Computed values

V₆CoRh intermetallic (Pm3̄)
functional: GGA-PBEsol
Poisson's ratio (Hill average): 0.287
longitudinal speed of sound in a polycrystal: 7.097 km/s
transverse speed of sound in a polycrystal: 3.877 km/s
elastic Debye temperature: 552.6 K

Ni3Bi2Te2, (001) film, about 12 Å thick (on the ordered crystal's own axes), with P for the outermost Bi
functional: GGA-PBEsol
theoretical band gap: 0.0 eV

tantalum manganese boride TaMn₂B₄ (Immm), (010) slab, 4.7 Å film
functional: vdW-DF2
net moment: 0.5 μB/atom

yttrium silver selenide YAgSe₂ (P3̄m1), (112̄0) slab, 16.1 Å film
functional: GGA-PBEsol
theoretical smallest direct gap: 1.268 eV

Ta₆W₅Mo intermetallic (Immm)
functional: r²SCAN
energy of formation: -0.1 eV/atom

zirconium osmium arsenide ZrOsAs (P6̄2m), (101̄0) slab, 5.7 Å film
functional: rev-vdW-DF2
work function: 4.0 eV

vanadium molybdenum phosphide VMoP₂ (P3̄m1)
functional: AM05
remark: doubtful: it includes the strain energy of another functional's geometry
energy of formation: -0.8 eV/atom

In3Al2P2As3 (Imm2), (100) surface, 8.2 Å film
functional: r²SCAN
ionization energy: 5.4 eV